Calculated properties

crystal	space group	case	method	remark	result
W3VS7Se	Pm	neutral S vacancy (site 1 of 7), 24-atom cell	LDA	-	DOS within ~0.4 eV of E<sub>F</sub> 0.290 states/eV per atom; cell spin magnetic moment 0.005 μ_B; maximum site-projected spin moment 0.001 μ_B; spin polarization near E<sub>F</sub> -1.22 %
Nb3Br8	-	neutral Nb vacancy in a sheet, 33-atom cell	rev-vdW-DF2	doubtful: the average over energy may be far from the value at the Fermi level itself, and can even change the other way	DOS within ~0.4 eV of E<sub>F</sub> 0.296 states/eV per atom
Pd<sub>9</sub>TaY<sub>2</sub>	No. 123	-	WC	-	DOS within ~0.4 eV of E<sub>F</sub> 0.200 states/eV per atom
Pd<sub>2</sub>HfMg	No. 65	-	r2SCAN	-	DOS within ~0.4 eV of E<sub>F</sub> 0.536 states/eV per atom